K2HAt in Pnma, no. 62
functional: r2SCAN+rVV10
energy of formation: -0.88 eV/atom